{"formula": "LaSbP2", "sg": "Cm", "case": "Ca substituting for La, 1 in 9", "xc": "r²SCAN+rVV10", "ΔE_sub [eV]": 1.5}